wurtzite SiGe, under uniaxial strain of -3.6% in the [0001] direction by LDA -> energy relative to the unstrained cell 17.34 meV/atom, uniaxial stress, positive in tension -7.622 GPa
TiTaO₄ (P-4m2, #115), 16 GPa by PBEsol -> density of states within about 0.2 eV of the Fermi level 0.720 states/eV per atom, spin polarisation near the Fermi level 79.28 %, largest spin moment on one atom 0.645 μB
WPtS₄ (R3m, #160) by PBE+D3(BJ) -> energy of formation -0.35 eV/atom
CoO (P4₂/mmc, #131) by WC (remark: doubtful) -> net moment 0.22 μB/atom
Al₂PAs (P-4m2, #115) by B3PW91 -> calculated smallest direct gap 2.721 eV
1T-TiS2 (P-3m1), +2% biaxial strain in the (0001) plane by rev-vdW-DF2 -> energy relative to the unstrained cell 6.295 meV/atom, mean in-plane stress, positive in tension 2.925 GPa
CaCu₂PbSe₄ (I-4, #82) by PBE+D3 -> volume 26.9 Å³/atom
BiTeCl (P63mc) by PET-MAD-S 1.6+D3(BJ) (machine-learned potential) -> lowest optical phonon at the zone centre (negative if imaginary) 20.25 cm⁻¹
ZnO by Tersoff (force field) -> bulk modulus 146 GPa; vs measured: bulk modulus = 143 GPa (hexagonal, 293 K, polycrystal average from single-crystal data)
MoP (I41md) by LDA (remark: doubtful: differences from other cells or methods may come from unequal k-meshes, smearings or other settings) -> shear modulus (Hill average) 123.6 GPa, Young's modulus (Hill average) 317.7 GPa, elastic constant C11 417.7 GPa, elastic constant C12 187.0 GPa, elastic constant C13 172.7 GPa, elastic constant C33 336.2 GPa
NbW₂MoS₈ (Pmm2, #25) by SCAN -> density of states within about 0.4 eV of the Fermi level 0.216 states/eV per atom
HfZr₂TiN₄ (P2/m, #10), (001) in-plane biaxial strain of +3.6%, no out-of-plane cell relaxation by r2SCAN -> calculated band gap 0.00 eV
SnHfO₄ (P-42₁m, #113), under uniaxial strain of -1.5% in the [110] direction by SevenNet-0 (machine-learned potential) -> energy relative to the unstrained cell 2.875 meV/atom, uniaxial stress, positive in tension -4.886 GPa
TaNbC2 (Pmma), on the lattice of TaNbN2 by SevenNet-l3i5 (machine-learned potential) -> bulk modulus 349 GPa
MgZnSSe (P3m1, #156), +1.2% biaxial strain parallel to (0001) by HSE06@PBE -> calculated band gap 3.00 eV
Cs2PbO3 (Cmc21) by PBEsol+D3 (remark: doubtful) -> hole mass (harmonic mean over directions) 2.906 m_e
NaLi₂Sb (Fm-3m, #225) by PBE+D4 -> energy of formation -0.55 eV/atom
InGaO₃ (R-3, #148), 8 GPa by HSE06@PBE -> calculated band gap 3.64 eV; vs measured: InGaO3 (β-Ga2O3 type, C2/m) at ambient pressure: band gap = 3.3 eV (approximate)
Mg₃CdZn₂O₆ (Cm, #8), -1% biaxial strain parallel to (001) by PBE -> lattice constant a 12.04 Å, lattice constant b 3.312 Å, lattice constant c 7.977 Å, density 4.431 g/cm³, mean distance to the nearest neighbour 2.004 Å, shortest distance from O to its first shell of neighbours 1.959 Å
NbMoSe₂S₂ (P-6m2, #187) by PET-OMAD-S (machine-learned potential) (remark: doubtful: it includes the strain energy of another functional's geometry) -> energy relative to the P3m1 order with 40% unlike pairs 2.389 meV/atom
rock-salt TiC (Fm-3m, #225) by PET-MAD-S 1.6 (machine-learned potential) -> bulk modulus 247 GPa; vs measured: bulk modulus = 242 GPa (rock-salt)
BeZnO2 (P3m1) by PBE -> lattice constant a 2.971 Å, lattice constant c 5.013 Å, density 4.609 g/cm³, mean distance to the nearest neighbour 1.733 Å
BaAl₂ (P4/nmm, #129) by PET-OMAD-S (machine-learned potential) -> energy of formation -0.24 eV/atom
VOBr, 2D sheet, biaxial in-plane strain ε = +4% by r2SCAN -> ionization energy 5.79 eV